Li2CrO4·2H2O (P212121): calculated and measured properties

Density. Calculations give 2.2 g/cm³ with DFT-r2SCAN. Experiment gives 2.15 g/cm³ (orthorhombic).